Simulation summary

Ge₂NiPd (P2₁/m) by DFT-PBE -> shortest distance between two atoms 2.355 Å
clinopyroxene magnesium metagermanate, (001) face, 10.2 Å thick film by DFT-PBEsol (remark: doubtful) -> shortest distance between two atoms 1.721 Å
GeO₄Si (P2/c) by DFT-PBE -> shortest distance between two atoms 1.787 Å
GePd₂Si (P2₁) by DFT-PBE -> shortest distance between two atoms 2.447 Å
cesium oxide (Cs₂O) (R-3m), (11-20) face, 6.4 Å thick film by DFT-PBE (remark: doubtful) -> shortest distance between two atoms 2.552 Å
GeNiRuSi (P2₁) by DFT-PBEsol -> shortest distance between two atoms 2.360 Å
Al₂In₂OS₅ (C2) by DFT-PBEsol -> shortest distance between two atoms 2.046 Å
BeSTeZn (Cm) by DFT-PBEsol -> shortest distance between two atoms 2.114 Å
NiS₄Zn (P2₁/c) by DFT-r2SCAN -> shortest distance between two atoms 2.052 Å
Mo₂Nb₂W (C2/m) by DFT-PBEsol -> shortest distance between two atoms 2.687 Å
hafnium titanate (HfTiO₄) (C2/m) by DFT-PBEsol -> shortest distance between two atoms 1.927 Å
GeN₄SiSn (P2₁/m) by DFT-r2SCAN -> shortest distance between two atoms 1.723 Å
Co₆Ir (C2/m) by DFT-PBEsol -> shortest distance between two atoms 2.423 Å
silica (SiO₂) (Cc) by DFT-PBE -> shortest distance between two atoms 1.619 Å
AsNb₂P (Cm) by DFT-PBE -> shortest distance between two atoms 2.532 Å
Ni₃Te₂ (P2₁/m) by DFT-PBE -> shortest distance between two atoms 2.514 Å
lithium hydride (LiH) (Fm-3m), (001) face, 4.0 Å thick film by DFT-r2SCAN (remark: doubtful) -> shortest distance between two atoms 1.946 Å
zinc tungstate (ZnWO₄) (P2/c) by DFT-r2SCAN -> shortest distance between two atoms 1.800 Å
PdSi₂Ti (P2₁/m) by DFT-PBE -> shortest distance between two atoms 2.340 Å
InSn2 (P21) by DFT-PBE -> shortest distance between two atoms 3.056 Å
O₅TaV (P2₁/m) by DFT-PBE -> shortest distance between two atoms 1.597 Å
GaPb₂Sn₂ (P2/c) by DFT-PBEsol -> shortest distance between two atoms 2.880 Å
AlCu (C2/m) by DFT-r2SCAN -> shortest distance between two atoms 2.565 Å
zirconium titanate (ZrTiO₄) (C2/m) by DFT-PBE -> shortest distance between two atoms 1.938 Å
beta-SbO2 (C2/c) by DFT-r2SCAN -> shortest distance between two atoms 1.971 Å
AlAs₂Ga (Cm) by DFT-PBEsol -> shortest distance between two atoms 2.456 Å
rock-salt LiCl (Fm-3m), (001) surface, 12.8 Å film by DFT-PBEsol (remark: doubtful) -> shortest distance between two atoms 2.438 Å
CoFe (C2/m) by DFT-PBE -> shortest distance between two atoms 2.446 Å
wolframite indium tantalate by DFT-r2SCAN -> shortest distance between two atoms 1.891 Å
InTe (C2/m) by DFT-PBEsol -> shortest distance between two atoms 2.824 Å
C₄HfNb₂Ti (C2/m) by DFT-PBEsol -> shortest distance between two atoms 2.183 Å
AuNi (C2/m) by DFT-PBEsol -> shortest distance between two atoms 2.445 Å